First-principles data

compound  case  method  remark  enthalpy at 298 K relative to the separated reactants [kJ/mol]
the product complex of the gas-phase ligand exchange Pt(acac)2 + Al(CH3)2Cl → Pt(acac)Cl + Al(acac)(CH3)2  singlet; acac: acetylacetonate  r2SCAN-D4//ωB97X-D3(BJ)  not checked against measurements  -137.1
pre-reaction complex of the gas-phase protolysis Ga(C2H5)3 + PH3 → Ga(C2H5)2(PH2) + C2H6  singlet  PBE0-D3(BJ)//ωB97X-D3(BJ)  not checked against measurements  -40.1
the reactant complex of the gas-phase protolysis BBr(OH)2 + H2O → B(OH)3 + HBr  singlet  r2SCAN-D4//ωB97X-D3(BJ)  not checked against measurements  -31.5
an intermediate of the gas-phase ligand exchange GaH(CH3)2 + BH3 → GaH2(CH3) + BH2CH3  singlet, with both the old and the new bonds  ωB97M-V//ωB97X-D3(BJ)  not checked against measurements  -106.6